Compound, Theory, Open-circuit voltage [V], Solar efficiency [%]
"Ba in 400 nm of Ga20In16N36, doped to 1e17 cm⁻³", drift-diffusion with HSE06 capture coefficients and PBE+U band edges corrected to HSE06, 1.27, 9.57